Calculated properties

With r2SCAN meta-GGA, we obtain for SrMg16Al12 in No. 217 a nearest-neighbour Al–Al distance of 2.75 Å, a nearest-neighbour bond length d(Mg–Al) of 2.83 Å, a nearest-neighbour Mg–Mg distance of 3.00 Å and a nearest-neighbour bond length d(Sr–Al) of 3.26 Å.

Calculations on Ba3SrS4 in No. 123 with r2SCAN+rVV10 yield a nearest-neighbour bond length d(Sr–S) of 3.05 Å and a nearest-neighbour bond length d(Ba–S) of 3.10 Å.

Calculations on KNa3Au2Sb2 in No. 6 with r2SCAN+rVV10 yield a nearest-neighbour bond length d(Au–Sb) of 2.66 Å, a nearest-neighbour bond length d(Na–Sb) of 3.14 Å, a nearest-neighbour Na–Na distance of 3.35 Å and a nearest-neighbour bond length d(K–Sb) of 3.39 Å.

With r2SCAN meta-GGA, we obtain for Ni9CuSi2 in P4/mmm a nearest-neighbour bond length d(Ni–Si) of 2.41 Å, a nearest-neighbour Ni–Ni distance of 2.44 Å and a nearest-neighbour bond length d(Ni–Cu) of 2.46 Å.

Calculations on CeBiO2Cl2 in No. 99 with r2SCAN+U yield a nearest-neighbour bond length d(Bi–O) of 2.30 Å, a nearest-neighbour bond length d(Ce–O) of 2.39 Å and a nearest-neighbour bond length d(Ce–Cl) of 3.06 Å.

With r2SCAN meta-GGA, we obtain for Ba3SmRhO6 in R-3c a nearest-neighbour bond length d(Rh–O) of 2.12 Å, a nearest-neighbour bond length d(Sm–O) of 2.34 Å and a nearest-neighbour bond length d(Ba–O) of 2.69 Å.

Calculations on Ca4MgZnIn2 in R-3m with r2SCAN meta-GGA yield a nearest-neighbour bond length d(Ca–Zn) of 3.16 Å, a nearest-neighbour bond length d(Ca–In) of 3.22 Å and a nearest-neighbour bond length d(Ca–Mg) of 3.35 Å.

With r2SCAN meta-GGA, we obtain for LaY3Ni2 in No. 12 a nearest-neighbour Ni–Ni distance of 2.43 Å, a nearest-neighbour bond length d(La–Ni) of 2.74 Å and a nearest-neighbour bond length d(Y–Ni) of 2.78 Å.

Calculations on Y2Ta3Ge4 in No. 14 with r2SCAN meta-GGA yield a nearest-neighbour bond length d(Ta–Ge) of 2.59 Å and a nearest-neighbour bond length d(Y–Ge) of 2.85 Å.

With r2SCAN meta-GGA, we obtain for Ti2Pd2Cu2GaAl in No. 115 a nearest-neighbour bond length d(Pd–Al) of 2.63 Å, a nearest-neighbour bond length d(Ti–Pd) of 2.63 Å, a nearest-neighbour bond length d(Ti–Cu) of 2.64 Å and a nearest-neighbour bond length d(Cu–Ga) of 2.65 Å.

Calculations on Y3US6 in No. 11 with r2SCAN meta-GGA yield a nearest-neighbour bond length d(Y–S) of 2.66 Å and a nearest-neighbour bond length d(U–S) of 2.88 Å.

Calculations on K4U3TiN8 in No. 5 with r2SCAN meta-GGA yield a nearest-neighbour bond length d(Ti–N) of 1.96 Å, a nearest-neighbour bond length d(U–N) of 2.15 Å and a nearest-neighbour bond length d(K–N) of 2.81 Å.